DFT results

ordered Ta0.25Nb0.75W0.5Mo1.5 (Immm), at p = 6 GPa / r2SCAN / longest Nb–neighbour distance in the first coordination sphere: 2.774 Å / volume change: -2.269 %